First-principles data

crystal & symmetry & case & theory & remark & substitution energy E$_{sub}$ [eV] \\
\hline
L10 titanium aluminide & - & point defect Fe$_\text{Al}$, substituted fraction x = 1/16 & vdW-DF-cx & doubtful: it includes the strain energy of another functional's geometry & 0.56 \\
wurtzite aluminum nitride & - & point defect Ir$_\text{Al}$, substituted fraction x = 1/24 & r2SCAN+D3(BJ)-ATM & doubtful: the cell isn't fully relaxed & 7.81 \\
beta-molybdenum disilicide & - & point defect Hf$_\text{Mo}$, substituted fraction x = 1/9 & HSE06 & - & 0.62 \\
ordered GaP$_{0.8}$Sb$_{0.2}$ & Cm, no. 8 & point defect Sn$_\text{Ga}$ (site 3 of 5), substituted fraction x = 1/15 & r2SCAN+rVV10 & - & 1.90 \\
ordered Rb$_{0.5}$K$_{0.5}$MgH$_3$ & P4/mmm, no. 123 & point defect Na$_\text{K}$, substituted fraction x = 1/4 & PBEsol & - & 0.49 \\
CoGa$_4$Al intermetallic & I4/mcm, no. 140 & point defect Zn$_\text{Al}$, substituted fraction x = 1/4 & r2SCAN & - & 0.52 \\
WAl$_{12}$ intermetallic & Im$\bar{3}$, no. 204 & point defect Rh$_\text{W}$, substituted fraction x = 1/4 & r2SCAN+SOC & doubtful & -1.88 \\
Mg4Zn4S5Te3 & P3m1 & Br substituting for Te (site 3 of 3), 1 in 9 & HSE06 & doubtful: it includes the strain energy of another functional's geometry & 0.49 \\
Cu4In3AlSe8 & P1 & Pb substituting for In (site 1 of 3), 1 in 6 & HSE06 & - & 1.62 \\
ordered In$_{0.75}$Al$_{0.25}$P$_{0.5}$As$_{0.5}$ & Cmm2, no. 35 & point defect S$_\text{As}$, substituted fraction x = 1/8 & PBEsol & - & 0.10 \\
Ba2VO4 & P21/c & P substituting for O (site 3 of 4), 1 in 16 & PBEsol & - & 3.53 \\
LaAgOSe & P4/nmm, no. 129 & point defect Ca$_\text{Ag}$, substituted fraction x = 1/8 & HSE06 & doubtful: it includes the strain energy of another functional's geometry & -0.81 \\